GaRh2Ba (R-3m) | r2SCAN | resistivity from phonons at 300 K (in the basal plane): 35.16 μΩ cm | resistivity from phonons at 300 K (along c): 187.9 μΩ cm | electron-phonon coupling constant λ: 0.867 | electrons' mean free path at 300 K: 5.633 nm
In3P2As (P-3m1), uniaxial strain ∥ [0001]: +1%, transverse dimensions constant | r2SCAN | resistivity from phonons at 300 K (in the basal plane): 51.44 μΩ cm | resistivity from phonons at 300 K (along c): 55.83 μΩ cm | electron-phonon coupling constant λ: 1.254 | electrons' mean free path at 300 K: 2.513 nm
Al4Ir5Ta (P4/mmm) | r2SCAN | resistivity from phonons at 300 K (in the basal plane): 4.736 μΩ cm | resistivity from phonons at 300 K (along c): 5.304 μΩ cm | electron-phonon coupling constant λ: 0.309 | electrons' mean free path at 300 K: 50.10 nm
AlSnMg6 (P4/mmm), in the Mg6GaAl lattice | r2SCAN | resistivity from phonons at 300 K (in the basal plane): 6.531 μΩ cm | resistivity from phonons at 300 K (along c): 7.147 μΩ cm | electron-phonon coupling constant λ: 0.332 | electrons' mean free path at 300 K: 16.45 nm
Zr5C2N3 (P-6m2) | PBEsol | resistivity from phonons at 300 K (in the basal plane): 81.54 μΩ cm | resistivity from phonons at 300 K (along c): 44.80 μΩ cm | electron-phonon coupling constant λ: 0.811 | electrons' mean free path at 300 K: 2.615 nm
ZnRh3Sr2 (R-3m), in the La2Rh3Zn lattice | PBEsol | resistivity from phonons at 300 K (in the basal plane): 37.85 μΩ cm | resistivity from phonons at 300 K (along c): 115.1 μΩ cm | electron-phonon coupling constant λ: 0.396 | electrons' mean free path at 300 K: 5.884 nm
Pt3Ca2Si (R-3m) | r2SCAN | resistivity from phonons at 300 K (in the basal plane): 30.04 μΩ cm | resistivity from phonons at 300 K (along c): 14.87 μΩ cm | electron-phonon coupling constant λ: 0.484 | electrons' mean free path at 300 K: 7.069 nm
BaSr2Mg (P4mm), on the lattice of BaSr2Zn | PBEsol | resistivity from phonons at 300 K (in the basal plane): 53.63 μΩ cm | resistivity from phonons at 300 K (along c): 99.03 μΩ cm | electron-phonon coupling constant λ: 0.376 | electrons' mean free path at 300 K: 4.521 nm
SnAu2 (I4/mcm) | PBEsol | resistivity from phonons at 300 K (in the basal plane): 26.38 μΩ cm | resistivity from phonons at 300 K (along c): 12.22 μΩ cm | electron-phonon coupling constant λ: 0.700 | electrons' mean free path at 300 K: 7.086 nm
Cu3Au2 (R-3m) | r2SCAN | resistivity from phonons at 300 K (in the basal plane): 6.506 μΩ cm | resistivity from phonons at 300 K (along c): 6.430 μΩ cm | electron-phonon coupling constant λ: 0.246 | electrons' mean free path at 300 K: 17.08 nm
Ta2Nb2CN3 (P3m1), in the Nb2Mo2CN3 lattice | r2SCAN | resistivity from phonons at 300 K (in the basal plane): 44.09 μΩ cm | resistivity from phonons at 300 K (along c): 388.5 μΩ cm | electron-phonon coupling constant λ: 0.889 | electrons' mean free path at 300 K: 2.300 nm
TaMoCo6 (P4/mmm) | r2SCAN | resistivity from phonons at 300 K (in the basal plane): 14.31 μΩ cm | resistivity from phonons at 300 K (along c): 16.30 μΩ cm | electron-phonon coupling constant λ: 0.213 | electrons' mean free path at 300 K: 9.539 nm
Ni2PdHfGe2 (P4mm), (001) plane strained biaxially by +3%, remaining dimensions unchanged | r2SCAN (remark: doubtful) | resistivity from phonons at 300 K (in the basal plane): 87.69 μΩ cm | resistivity from phonons at 300 K (along c): 163.5 μΩ cm | electron-phonon coupling constant λ: 1.216 | electrons' mean free path at 300 K: 1.330 nm
GaMo4C2As (P-6m2), in the V4GaC2As lattice | PBEsol | resistivity from phonons at 300 K (in the basal plane): 31.09 μΩ cm | resistivity from phonons at 300 K (along c): 74.15 μΩ cm | electron-phonon coupling constant λ: 1.132 | electrons' mean free path at 300 K: 2.432 nm
ZnNiIrSr (R3m) | r2SCAN | resistivity from phonons at 300 K (in the basal plane): 16.26 μΩ cm | resistivity from phonons at 300 K (along c): 52.60 μΩ cm | electron-phonon coupling constant λ: 0.259 | electrons' mean free path at 300 K: 10.20 nm
La2PtRhP2 (P-6m2) | PBEsol | resistivity from phonons at 300 K (in the basal plane): 23.97 μΩ cm | resistivity from phonons at 300 K (along c): 554.6 μΩ cm | electron-phonon coupling constant λ: 0.339 | electrons' mean free path at 300 K: 7.584 nm